Crystal & Space group & Theory & Fraction of hole scattering due to polar phonons in the pure crystal at 600 K [%] & Best-to-worst-axis S²σ ratio at 600 K from AMSET, at the hole concentration that maximises the best-axis S²σ & p-type PF_max (AMSET, best axis, 600 K) [μW/(cm K²)] & Hole conductivity σ$_p$ from AMSET (10¹⁹ holes/cm³, 600 K) [S/cm] & μ$_p$ from AMSET at 600 K and 10¹⁹ holes/cm³ [cm² V⁻¹ s⁻¹] \\
\hline
hexagonal antiperovskite Ba$_3$BiN & - & AMSET without the carriers' screening of phonons (r2SCAN's bands fitted to HSE06's, with spin-orbit coupling) & 99 & 1.9 & 5.3 & 41 & 25 \\
AgGaTeS & Cc & AMSET without the carriers' screening of phonons (r2SCAN's bands fitted to HSE06's, with spin-orbit coupling) & 93 & 2.8 & 9.6 & 28 & 17 \\
Bi2SeS2 & R-3m & AMSET without the carriers' screening of phonons (r2SCAN's bands fitted to HSE06's, with spin-orbit coupling) & 87 & 1.1 & 15.8 & 10 & 6 \\
Cd4Se3S & Pmn21 & AMSET without the carriers' screening of phonons (r2SCAN's bands fitted to HSE06's, with spin-orbit coupling) & 95 & 1.1 & 6.4 & 11 & 7 \\